Compound; Space group; Case; Theory; Computed largest eigenvalue gap in the neighborhood of the Fermi level [eV]; Computed electronic gap between occupied and empty levels [eV]; measured
ordered K0.5Na0.5H; P4/mmm, tetragonal; Sr incorporated on the K sublattice, x_Sr = 10%; WC; 2.180; 0.000; -
15R-SiC; -; -; PBE+D4; 2.029; 2.029; band gap 3.0 eV (15R, indirect)
ordered Si2.5Ge0.5N4; Cc, monoclinic; -; revTPSS; 4.395; 4.395; -
ZnTe (zinc telluride); -; As incorporated on the Te sublattice, x_As = 25%; DFT (r2SCAN); 1.670; 0.000; undoped ZnTe (sphalerite, F-43m): band gap 2.2 eV